r²SCAN gives a neutral Sb vacancy in YNi4Sb2 (P42/mnm) (28-atom cell, from the pure elements) a ΔEf of 2.18 eV.
r²SCAN predicts that a Cs-on-Ba substitution in double perovskite Ba2EuSbO6 (1 in 8) has a substitution energy E_sub of 3.87 eV.
PET-MAD-S 1.6+D3(BJ) (machine-learned potential) gives CsK2At3 (P-3m1) a G_VRH of 2.96 GPa, an E_VRH of 8.15 GPa, a C11 of 14.66 GPa, a C12 of 7.09 GPa, a C13 of 10.32 GPa and a C33 of 13.92 GPa.
GW (G₀W₀@PBEsol) gives Li2HfZr3N6 (Cm) a calculated Eg of 2.51 eV.
AM05 predicts that a neutral Mg-site vacancy in MgSn3 (I4/mmm) (32-atom cell, Mg-rich) (remark: doubtful: it includes the strain energy of another functional's geometry) has a ΔEf of 0.63 eV.
GGA-PBEsol gives NaLiRu2O4 (Fdd2) a volume of 9.2 Å3/atom.
HSE gives Nb substituting for Ta in TaB (Cmcm) (25% Nb) a N(E) within ~0.4 eV of EF of 0.186 states/eV per atom.
LDA predicts that a two-dimensional crystal of ordered Ge0.4Si0.6C has a N(E) within ~0.4 eV of EF of 0.119 states/eV per atom.